{"compound": "a-SiO2 with a low mass density", "system": "reaction Si-O + HCl → Si-Cl + H-O of one molecule with one Si-O bond, at one 1.62 Å bond picked for a low transition state, with the attacked Si bonded to 4 O, and the leaving O to 2 Si at an angle of 129° to the bond", "method": "rev-vdW-DF2 on r²SCAN+rVV10 geometries", "remark": "the same calculation in r2SCAN+rVV10 missed its lab check on reaction energies; the glass is a bond-switching model; the attacked bond doesn't fully break", "net reaction energy E_rxn (reference: molecule in vacuum and empty glass matrix, negative values favorable) [eV]": 0.43}
{"compound": "Al(CH3)2* → Al(CH3)* + CH3* on aluminum-terminated D0₂₃-phase ZrAl3(110)", "method": "rev-vdW-DF2", "remark": "this method puts whole depositions too far uphill", "energy change of the surface reaction, each species adsorbed on its own [eV]": -0.11}
{"compound": "the reaction CH3C(O)2CHCO* → CH3C(CH)(O)O* + CO* on Ir(100)", "method": "optB88-vdW//rev-vdW-DF2", "remark": "not checked against measurements", "energy change of the surface reaction, each species adsorbed on its own [eV]": -0.59}
{"compound": "Ni(PF3)3(a) → Ni(PF3)2(a) + PF3(a) at the Al-terminated Ni2Al3(10-11) surface", "method": "r²SCAN+rVV10//rev-vdW-DF2", "remark": "this method puts whole depositions too far uphill; an adsorbate has partly split", "energy change of the surface reaction, each species adsorbed on its own [eV]": -2.06}